{"formula": "Br-substituted anatase TiO2(101), with 2.6 O/nm² of the initially bare surface replaced by 2 Br per O", "case": "cell area 1.16 nm²", "xc": "r2SCAN+rVV10", "remark": "from a provisional projection", "ICOHP(Br-Ti), mean for added Br bonded to 1 Ti [eV]": -4.36, "average covalent bond order ICOBI between Br and Ti for newly added Br bonded to 1 Ti": 1.06}